DFT results

crystal  space group  case  functional  remark  result
W₂CdZn₅N₈  P1  -  PET-OMat-S (machine-learned potential)  -  transverse speed of sound in a polycrystal 2.757 km/s; elastic Debye temperature 389.7 K
VO₂(R)  -  (100) facet, 4.6 Å slab  LDA  -  net magnetic moment 0.33 μB/atom
SnSSe  P6₃mc  2D sheet, number of layers: 3  r²SCAN+D3(BJ)  doubtful  ionization energy 6.68 eV
NbOI2  C2  sheet, 3 layers  r²SCAN+rVV10  -  cleavage energy 0.27 J/m2
FeNi  -  slab cut parallel to the (101) plane, ~10 Å thick ({111} of the parent cubic lattice), outermost Fe replaced by Ru  r2SCAN  -  net magnetic moment 1.41 μB/atom
Ti₂VTaO₈  Immm  -  PBE  -  volume 10.9 Å³/atom
Bi₂Ca₄S  Fmmm  -  PBEsol  -  hole mass (harmonic mean over directions) 0.160 m_e
InAlS₃  R3c  -  PBEsol  -  mean electron effective mass 0.14 m_e
Ga2AlAs3  Cm  -  PET-OMAD-S (machine-learned potential)  -  formation energy -0.35 eV/atom
InAu₃  Pmmn  -  PBEsol  -  formation energy -0.14 eV/atom
(110)-oriented B3 ZnO surface  -  4.8 Å slab  PBEsol  -  mean distance to the nearest neighbour 1.886 Å; distance between the film's outermost nuclei 3.244 Å; shortest distance between two atoms 1.850 Å
ordered Mg₀.₅Cd₀.₅Cl₂  C2/m  -  PBE+D3(BJ)  -  volume 23.5 Å³/atom